compound, symmetry, theory, remark, energy of formation [eV/atom]
Y4N2S2Se, C2/m, optB88-vdW, doubtful: it includes the strain energy of another functional's geometry, -2.13